First-principles data

Co7Ga3 (C2/m, no. 12) / GGA-PBEsol / formation energy: -0.14 eV/atom
BiCrI6 (C2, no. 5) / LDA / mean electron effective mass: 1.36 m_e
NbGeO4 (Cmmm, no. 65) / SCAN / density of states within about 0.2 eV of the Fermi level: 0.233 states/eV per atom
Ga8Te5Se3 (Pm, no. 6), Pm order with 19% unlike pairs / LDA (remark: doubtful: it includes the strain energy of another functional's geometry) / energy relative to the Pm order with 36% unlike pairs: -0.354 meV/atom
pyrite-type MnTe2 (Pa-3) / PBEsol+DMFT / largest lasting moment of a d shell in the paramagnet: 4.217 μB / largest instantaneous moment of a d shell: 4.275 μB
Hf5TaAg2 (P-4m2, no. 115), +2.4% uniaxial strain along [001] / mBEEF / density of states within about 0.2 eV of the Fermi level: 0.922 states/eV per atom
MoH3F3 (R3m, no. 160), at 8 GPa / rMS-RPBEl / calculated smallest direct gap: 3.540 eV
V3Mn4Ga (Pmmm, no. 47) / rVV10 (remark: doubtful) / magnetocrystalline anisotropy per volume (positive for an easy axis): -0.090 MJ/m³ / orbital moment of the most magnetic element: 0.024 μB / Poisson's ratio (Hill average): 0.278 / longitudinal speed of sound in a polycrystal: 6.806 km/s / transverse speed of sound in a polycrystal: 3.772 km/s / elastic Debye temperature: 543.0 K
BiN2F5 (Immm), +3% biaxial strain in the (100) plane / HSE06+D3 / longest distance from Bi to its first shell of neighbours: 2.133 Å / strain normal to the (100) plane: -0.140 %
calcium bismuth tantalate (I4/mmm, no. 139) / r²SCAN / onset of strong absorption (10 per μm): 4.061 eV / reflectance at 589 nm: 17.55 % / refractive index at 589 nm: 2.442 / extinction coefficient at 589 nm: 0.000 / refractive index at 193 nm: 2.251 / extinction coefficient at 193 nm: 1.681
La2S2HF (P-6m2) / GGA-PBEsol / volume: 18.2 Å³/atom
cadmium tin arsenide (Amm2, no. 38) / SG4 / calculated band gap: 0.00 eV; vs measured: CdSnAs2 (chalcopyrite, I-42d): band gap 0.26 eV (0 K)
Cs4CdBi2Cl12 (R-3m, no. 166) / HSE / formation energy: -1.57 eV/atom
CeZnPb (P63/mmc) / SevenNet-l3i5 (machine-learned potential) / shear modulus (Hill average): 13.25 GPa / Young's modulus (Hill average): 36.26 GPa / elastic constant C11: 92.50 GPa / elastic constant C12: 67.23 GPa / elastic constant C13: 47.49 GPa / elastic constant C33: 36.68 GPa
Pd2SiS6 (C2/m, no. 12) / GGA-PBEsol / hole mass (harmonic mean over directions): 1.103 m_e
Au4Ga3Pb3 (P3m1, no. 156) / PET-OMAD-S (machine-learned potential) / formation energy: -0.11 eV/atom
Hf2TiSiO8 (P2/m, no. 10), at 6 GPa / MS-B86bl / hole mass (harmonic mean over directions): 1.861 m_e
Na2PdNiO4 (P2/m), spins up-up-down / HSE / net magnetic moment: 0.08 μB/atom
GaAlBSb3 (Cc, no. 9), P1 order with 71% unlike pairs / r2SCAN+D3(BJ)-ATM+SOC (remark: doubtful: it includes the strain energy of another functional's geometry) / energy relative to the Cm order: -18.12 meV/atom
HgMgSeTe (Pmn21) / r²SCAN / formation energy: -0.76 eV/atom
Fe2Pd6CuAg (Cm, no. 8) / rSCAN / net magnetic moment: 0.76 μB/atom
Mo4Se2TeS5 (Cm, no. 8) / r2SCAN+rVV10 / shear modulus (Hill average): 27.84 GPa / Young's modulus (Hill average): 68.78 GPa / Poisson's ratio (Hill average): 0.235
Tl2SbBi (P-4m2, no. 115) / PET-OMAD-S (machine-learned potential) / lowest optical phonon at the zone centre (negative if imaginary): 18.29 cm⁻¹
CoSn2 (I4/mcm) / r²SCAN / lattice constant a: 6.314 Å / lattice constant c: 5.432 Å / density: 9.088 g/cm³ / mean distance to the nearest neighbour: 2.716 Å / shortest distance from Co to its first shell of neighbours: 2.716 Å / longest distance from Co to its first shell of neighbours: 2.716 Å; vs measured: a = 6.363, c = 5.456 Å (C16)
Pd2Ge (P4/nmm, no. 129), -1.2% biaxial strain in the (001) plane / r²SCAN / calculated band gap: 0.00 eV
beta-cristobalite SiO2 (I-42d), +4.5% shear strain between [100] and [001] / r²SCAN (remark: doubtful: two programs disagree under PBEsol) / hole mass (harmonic mean over directions): 2.722 m_e
MnAlSi (P4/nmm, no. 129) / GGA-PBEsol / formation energy: -0.36 eV/atom
Tl2AgSb (Amm2) / GGA-PBEsol / density: 9.572 g/cm³ / mean distance to the nearest neighbour: 2.844 Å / lattice constant a: 4.681 Å / lattice constant b: 5.845 Å / lattice constant c: 8.096 Å / mean distance from the Tl site to its first shell of neighbours: 3.287 Å
Tl4Ga4SeSTe6 (Pm, no. 6) / GGA-PBEsol / mean distance from the Tl site to its 6 nearest neighbours: 3.256 Å
Co5Al7 (Amm2) / EAM (force field) / lowest optical phonon at the zone centre (negative if imaginary): 81.63 cm⁻¹
Ga4B3As7 (R3m) / GGA-PBEsol / volume: 18.7 Å³/atom
Hf3O5 (C2/c, no. 15) / WC (remark: doubtful: the average over energy may be far from the value at the Fermi level itself, and can even change the other way) / density of states within about 0.4 eV of the Fermi level: 0.302 states/eV per atom